Computed values

| Crystal | Symmetry | System | Method | Energy relative to the unstrained cell [meV/atom] | Mean in-plane stress, positive in tension [GPa] |
|---|---|---|---|---|---|
| diamond (carbon) | - | (001)-plane biaxial strain: +1% | PET-MAD-S 1.6 (machine-learned potential) | 3.604 | 10.32 |
| Al2O3 | R3m | +1.5% biaxial strain in the (0001) plane, other dimensions held | GGA-PBEsol | 7.425 | 8.376 |